| crystal | space group | system | method | remark | result |
|---|---|---|---|---|---|
| a-InGaZnO (In:Ga:Zn = 4:1:1) | - | In atom (bonded to 5 O; 3.11 Å from the defect) at an O vacancy (charge 0; the missing O was bonded to 3 In; nearest metals In at 1.7 Å, In at 2.1 Å, In at 2.5 Å, In at 3.1 Å and In at 3.1 Å) | HSE06 on r2SCAN geometries | such values missed their lab check, which had only other elements; a learned potential made the glass; it may ionize in a larger cell | QCC C_Q for In-115 314 MHz |
| the gas-phase reaction MoH2Cp2 + SiCl(OSiH3)3 → MoHCp2Cl + SiH(OSiH3)3 | - | second reactant: a molecular model of a chloride; surface modeled: silica | ωB97M-V//ωB97X-D3(BJ) | not checked against measurements | enthalpy of reaction at 298 K 44.8 kJ mol⁻¹; ΔrG(100 °C, 1 bar) 47.4 kJ mol⁻¹; ΔrG(200 °C, 1 bar) 47.7 kJ mol⁻¹; ΔrG(300 °C, 1 bar) 47.9 kJ mol⁻¹; ΔrG(400 °C, 1 bar) 48.1 kJ mol⁻¹ |
| Si(100)-p(2×2) (clean, buckled dimers) | - | Cl atom (bonded to Si of the surface; one of 2 alike) of reacted MoCl5 (split into Cl3Mo (on Si) and 2 × Cl (on Si)), coverage 0.85 per nm² | PBEsol ΔSCF on r2SCAN+rVV10 geometries | not checked against measurements; other products may be lower | chemical shift ΔEb of the chlorine 2p3/2 binding energy relative to chlorine bonded to hydrogen in HCl vapour -3.43 eV |
| hydroxylated β-Ga2O3(010), with 5.8 terminal OH and 5.8 bridging OH per nm² | - | O atom (bonded to O and Ga of the surface; accepting an H bond from O) of reacted atomic O (turned into HO2 (with OH from the slab, on Ga)), coverage 0.73 per nm² | r2SCAN ΔSCF on r2SCAN+rVV10 geometries | its lab check passed, but had no case like this; other products may be lower | ΔBE_initial(O 1s) vs. substrate peak 1.05 eV |
| Al₂MgO₄ spinel | - | Sb_Mg | r2SCAN with HSE06 band edges | - | max. stable charge state q 3 e; lowest value of q among the stable charge states -1 e |
| low-cristobalite SiO₂(101) carrying 4.9 single silanol (≡Si–OH) sites per nm² | - | etch step (*NH)SiF2(CH3) + H2O(g) → *NH2 + SiF2(CH3)(OH)(g) (H2O breaking the last Si-N back bond), 1.63 nm² cell | HSE06-D3(BJ)//r2SCAN+rVV10 | r2SCAN+rVV10 missed its lab check on barriers | activation energy from the adsorbed state 1.26 eV; ΔE‡ measured from the separated reactants 0.60 eV; reverse activation energy relative to the adsorbed products 1.23 eV |
| clean gold (111) surface | - | ordered monolayer of the phosphonic acid C2H7O3P (R-PO(OH)2 → RPO3H* + ½ H2, R = ethyl), 3.43 molecules per nm², 1 per cell | rev-vdW-DF2 | this kind of calculation missed its lab check; without the herringbone reconstruction | d_SAM (top uncoated-surface atom to top adsorbate atom, excl. H) 4.5 Å |
| reaction Hf(NH2)CpCl* → HfCp(NH)Cl* + H* on Hf/N-terminated HfN(100) | - | - | RPBE//rev-vdW-DF2 | this method puts whole depositions too far uphill | reaction energy with each species adsorbed separately -0.48 eV |
| single Cl-for-O substitution in amorphous-phase InGaZnO₄ | - | at an O site originally bonded to Zn at 1.91 Å, In at 2.16 Å, In at 2.16 Å, In at 2.29 Å, Fermi level at the conduction band minimum, against ½Cl2 and ½O2 | r²SCAN | a learned potential made the glass; not checked against measurements; one site in one model | energy required to form the defect in charge state +1 2.24 eV |
| the gas-phase abstraction Ga(C2H5)3 + F → Ga(CH3CH)(C2H5)2 + HF | - | - | ωB97X-D3(BJ) | - | entropy of reaction at 298 K and 1 bar 25.8 J/(mol K); ΔZPE_rxn -9.1 kJ mol⁻¹ |
| pristine anatase TiO₂(101) | - | Si atom (in SiH2; bonded to 2 H, and to 2 O of the surface) of the adsorbed product of the step SiH3* → SiH2* + H* (earlier: SiH3(NiPr2) dissociates at its bond to NiPr2), coverage 0.86 per nm² | PBEsol ΔSCF on r2SCAN+rVV10 geometries | not checked against measurements; the product may have lower forms | Si 2p3/2 CLS (reference: Si bonded to 3 H and N in SiH₃(NiPr₂) gas) 0.45 eV |
| 4H-polytype SiC(0001) otherwise covered by H | - | reaction H(g) + CH3* → CH2* + H2(g) (abstraction by a radical) at a surface Si atom, a neighbouring Si bears H, 0.98 nm² cell | RPBE//r2SCAN+rVV10 | not checked against measurements | adsorption energy before reaction, E(adsorbed) − E(separated) 0.08 eV; reaction energy from separated reactants to adsorbed products, before desorption -0.22 eV; product desorption energy -0.01 eV |
| reaction Al(acac)Cl2* → Al(acac)Cl* + Cl* on Al/Cu-terminated η2-CuAl(001) (axes b < c < a) | - | acac: acetylacetonate | rev-vdW-DF2 | this method puts whole depositions too far uphill | reaction energy with each species adsorbed separately -0.25 eV |
| β-Si3N4(0001) with 6.0 F and 6.0 NH per nm² | - | C atom (in C11H13Hf; bonded to 3 H and Hf) of reacted HfCp2Me2 (split into C11H13FHf (with F from the slab, with no bond to the surface) and CH3 (on Si)), coverage 0.67 per nm² | r2SCAN ΔSCF on r2SCAN+rVV10 geometries | its lab check passed, but had no case like this; other products may be lower | C 1s binding energy (referenced to the vacuum level of the adsorbate-free surface, calibrated to one measured line) 288.39 eV |
| Al₃Zr | #139 | (100) facet, D023 structure, 16.0 Å slab, relaxed in the 1×1 cell, cut between atomic planes 2.00 Å apart, with Zr and Al outermost on both sides, for the Al atom 0.13 Å below the outermost atom | r²SCAN | - | outward displacement from the ideal bulk position 0.02 Å; magnitude of the lateral shift from the unrelaxed bulk position 0.04 Å; Bader effective charge Q -0.12 e; d_min(Al-Zr) 2.866 Å |
| elementary step CH₃CH₂I(ad) → C₂H₅(ad) + I(ad) on acac-modified Mo(110) (ligand density 2.3 nm⁻²) | - | 1.75 nm² cell, acac: acetylacetonate | rev-vdW-DF2 | this method missed its lab check on clean surfaces' barriers; the layer has a lower arrangement that the search missed; the clean surface's cell may differ in width | ΔETS relative to the clean surface (gas-phase reference for both) 0.87 eV |